Calculated properties

| crystal | system | method | remark | result |
|---|---|---|---|---|
| Cl adsorbed at 4.0 nm⁻² on Ru(0001) bearing a 0.25 ML (2×2) adlayer of hcp-site O | 1.01 nm² cell | r²SCAN+rVV10 | a rebuilt layer, which a real surface needn't reach | mean Bader charge (added Cl bonded to 3 Ru) -0.44 e; mean Cl-Ru bond length (added Cl bonded to 3 Ru) 2.493 Å |
| substitutional F at the Ti site 0.4 Å below the Si/Ti-terminated TiSi(210) surface | axes b < c < a, F relaxes off the site | rev-vdW-DF2 | this method missed its lab check on pure metals | substitution energy (F taken from gaseous HF minus ½ H2, Ti returned to solid Ti) 1.03 eV; segregation energy (from the like site 5.1 Å deep, negative if this site is favored) -2.83 eV |
| 4H-carborundum | Pt at an interstitial site (Pt_i), net spin 1 μB at charge -1 and 0 μB at charge -2 | DD-r²SCAN | - | transition level above valence band (-1/-2) 3.19 eV; transition level below conduction band (-1/-2) 0.31 eV |
| hexagonal AlN (layered, sheets fixed flat) with an average In cation-site occupancy of 16.7% and the dopants in successively filled adjacent layers perpendicular to c | stress-free, Al40In8N48 cell | HSE06 on r²SCAN+rVV10 geometries | not checked against measurements | highest filled level relative to the wurtzite phase's (aligned at the anions) 0.33 eV; lowest empty level relative to the wurtzite phase's (aligned at the anions) 0.47 eV |
| ZrO2 in the tetragonal P42/nmc structure with Ga replacing 6.25% of the cations and F replacing 3.12% of the anions | stress-free, one quasi-random Zr30Ga2O62F2 cell | r²SCAN+rVV10 | - | volume per cation site 33.63 Å³ |
| amorphous InGaZnO4 of low density (5.53 g/cm³) | O atom (neighbours Ga at 1.89 Å (which has 4 O), Ga at 1.90 Å (4 O), Ga at 1.97 Å (4 O); 3.83 Å from the defect) at an O vacancy (charge +2; the missing O was bonded to 2 In and 1 Ga; nearest metals In at 2.5 Å, Ga at 3.0 Å, In at 3.0 Å, Zn at 3.1 Å and In at 3.3 Å) | r²SCAN ΔSCF | not checked against measurements; a learned potential made the glass; without the cell's charged background, about 0.2 eV higher per unit of positive charge | core-level O 1s binding-energy shift (relative to its element's mean in the defect-free film) 0.63 eV |
| slab model of the orthorhombic Pca21 Hf0.5Zr0.5O2 (111) surface (free-standing, 5 cation layers) | polar axis c, Hf and Zr in alternate planes, with 4 HF taken up on each face per 45 Å² cell | r²SCAN+rVV10 | not checked against measurements; some molecules are loosely bound and turn easily; sensitive to the arrangement of H; the k-mesh can miss a band edge | electron affinity (from the bulk band edge, polarization's positive face) 1.11 eV; electron affinity (from the bulk band edge, polarization's negative face) 4.35 eV |
| the reaction PF3* → PF2* + F* on Al/Ni-terminated NiAl(110) | - | optB88-vdW//rev-vdW-DF2 | the same calculation in rev-vdW-DF2 missed its lab check | activation barrier from the adsorbed reactant 0.62 eV; energy of the transition state relative to the gas-phase reactant -0.39 eV |
| amorphous InGaZnO4 with an amorphous HfO2 overlayer | interstitial H (charge +1; 1.7 Å into the amorphous HfO2 from the interface; nearest its centre are H at 0.0 Å, O at 1.0 Å and O at 1.7 Å) in a stack | PBEsol on HSE06 geometries | atoms' shifts narrowly missed their lab check; one small model of the interface | initial-state O 1s binding-energy shift caused by the defect (one atom 3.4 Å from the defect's centre) 0.20 eV; initial-state O 1s binding-energy shift caused by the defect (mean over 2 atoms 3.5 Å from the defect's centre, the lower in value of 2 sorts there) 0.09 eV; initial-state O 1s binding-energy shift caused by the defect (one atom 3.5 Å from the defect's centre, the higher in value of 2 sorts there) 0.15 eV |
| a free-standing (-111) film of 6 cation layers cut from monoclinic (P21/c) HfO2 | bare, doped with 2 Nd for Hf and 1 O vacancy per 44 Å² cell, dopants in the outermost cation layer | one-shot HSE06 on r²SCAN+rVV10 orbitals and geometries | not checked against measurements; the k-mesh can miss a band edge; 4f levels left out | ionisation energy (face near the dopants) 6.19 eV; ionisation energy (far face) 7.60 eV; electron affinity (face near the dopants) 1.36 eV; electron affinity (far face) 2.78 eV; theoretical band gap (counting any surface states) 4.82 eV |
| hydroxylated m-ZrO2(-111) with 4.5 bridging OH/nm² | reaction O-H* + Hf(NMe2)4 → O-Hf(NMe2)3* + HNMe2 (Hf(NMe2)4 = tetrakis(dimethylamido)hafnium) at a full inhibitor layer of (dimethylamino)trimethylsilane (bound by SiMe3(NMe2) + H* → SiC3H9* + C2H7N; 3.0 per nm²), less one molecule per cell,, 1.33 nm² cell | r²SCAN+rVV10 | - | reacting H-N distance at the transition state 1.34 Å; reacting Hf-O distance at the transition state 2.21 Å; reacting O-H distance at the transition state 1.21 Å; reacting Hf-N distance at the transition state 2.18 Å |
| aqueous-phase substitution reaction [Cu(H2O)4]⁺ + C3H3NS → [Cu(C3H3NS)(H2O)3]⁺ + H2O | ligand, in any protonation state: thiazole | PBE0-D3(BJ)/SMD//B3LYP-D4 with no outer waters | the same calculation in ωB97M-V/SMD missed its lab check; the method's mean absolute error on like measurements is 8.8 log units | log10 of the binding constant at 25 °C 3.8 |